Calculated properties

[r²SCAN] O dangling bond (backed by one Ge) with added H near the interface of GeO2 on Ge(111), 5.3 Å into the amorphous GeO2 from interface 2 (remark: one site in one model; a lower structure may be missing; not checked against measurements): passivation reaction energy (negative if exothermic) exchanging atoms with H2 molecules (Fermi level at mid-gap of Ge) = -1.99 eV
[r²SCAN] H-decorated O vacancy close to the interface of HfO2 on Si(001), 2.7 Å into the amorphous HfO2 from interface 1, the upper (001) face of Si against HfO2 (remark: one site in one model; a nearby site is lower; a lower state of another sort isn't counted; a lower structure may be missing; not checked against measurements): passivation reaction energy (negative if exothermic) exchanging atoms with H2 molecules (Fermi level at mid-gap of Si) = -0.42 eV
[HISS] Ga vacancy with added 3 H near the interface of Al2O3 on As-terminated In0.5Ga0.5As(001), 5.4 Å into the In0.5Ga0.5As from interface 1, the upper As-terminated (001) face of In0.5Ga0.5As against Al2O3 (remark: one site in one model; the defect moves or rebonds away from this site; not checked against measurements): passivation reaction energy (negative if exothermic) exchanging atoms with H2 molecules (Fermi level at mid-gap of In0.5Ga0.5As) = -1.38 eV
[r²SCAN] N on O's site with added H near the interface of amorphous SiO2 on amorphous InGaZnO4, 3.0 Å into the amorphous InGaZnO4 from interface 1 (remark: one site in one model; includes a wider rearrangement of the stack; an unsure charge correction; the passivant doesn't stay bonded at the defect; not checked against measurements): passivation reaction energy (negative if exothermic) exchanging atoms with H2 molecules (Fermi level at mid-gap of amorphous InGaZnO4) = -1.69 eV
[HSE] C_O with added H near the a-Al2O3/a-InGaZnO4 interface, 6.9 Å into the amorphous InGaZnO4 from interface 1 (remark: one site in one model; includes a wider rearrangement of the stack; an unsure charge correction; the passivant doesn't stay bonded at the defect; its depth differs with its charge; not checked against measurements): passivation reaction energy (negative if exothermic) exchanging atoms with H2 molecules (Fermi level at mid-gap of amorphous InGaZnO4) = -1.99 eV
[HSE] N dangling bond (backed by two Si) with added H near the interface of SiO2 on Si3N4 (model 2), 5.1 Å into the amorphous Si3N4 from interface 1 (remark: one site in one model; a lower structure may be missing; not checked against measurements): passivation reaction energy (negative if exothermic) exchanging atoms with H2 molecules (Fermi level at mid-gap of amorphous Si3N4) = -1.50 eV
[r²SCAN] C dangling bond (backed by three Si, a C adatom over a second-layer C) with added H near the interface of nitrided SiO2 on the polar faces of 4H-SiC, 0.4 Å into the amorphous SiO2 from interface 1, the Si face, (0001), of 4H-SiC against nitrided SiO2 (remark: one site in one model; a lower structure may be missing; the same calculation in HSE06 missed its lab check): passivation reaction energy (negative if exothermic) exchanging atoms with H2 molecules (Fermi level at mid-gap of 4H-SiC) = -1.47 eV
[r²SCAN] V_O+2H defect near the interface of Al2O3 on GaAs(001) with an Ga-terminated surface, 0.1 Å into the amorphous Al2O3 from interface 1, the upper cation-terminated (001) face of GaAs against Al2O3 (remark: one site in one model; includes a wider rearrangement of the stack; a lower structure may be missing; not checked against measurements): passivation reaction energy (negative if exothermic) exchanging atoms with H2 molecules (Fermi level at mid-gap of GaAs) = 0.82 eV
[HISS] a Se vacancy with added H near the interface of amorphous Al2O3 on monolayer WSe2, 1.6 Å into the monolayer WSe2 from interface 1 (remark: one site in one model; includes a wider rearrangement of the stack; the passivant doesn't stay bonded at the defect; the defect moves or rebonds away from this site; its depth differs with its charge; not checked against measurements): passivation reaction energy (negative if exothermic) exchanging atoms with H2 molecules (Fermi level at mid-gap of monolayer WSe2) = -0.54 eV
[HISS] near-interfacial V_In defect containing 3 added H atoms, a-HfO2 on a-In2O3, 3.0 Å into the amorphous In2O3 from interface 1 (remark: one site in one model; includes a wider rearrangement of the stack; an unsure charge correction; not checked against measurements): passivation reaction energy (negative if exothermic) exchanging atoms with H2 molecules (Fermi level at mid-gap of amorphous In2O3) = -7.98 eV
[HSE] S on Si's site with added H near the interface of pseudomorphic Si0.75Ge0.25 on Si(001), 3.3 Å into the Si0.75Ge0.25 from interface 1 (remark: one site in one model; not checked against measurements): passivation reaction energy (negative if exothermic) exchanging atoms with H2 molecules (Fermi level at mid-gap of Si0.75Ge0.25) = -0.30 eV